Computed values

rutile TiO2 in P42/mnm, Ni on Ti's site, charge +1, spin 1/2, about C1 symmetry, nucleus: Ti with 6 O at 1.82 to 2.24 Å, 2.24 Å from the atom with the most spin / r2SCAN on HSE06 geometries (remark: this charge is never the stable one; the ground state is unsure) / ∫(ρ↑ − ρ↓) dV over the atom's Voronoi cell -0.016 electrons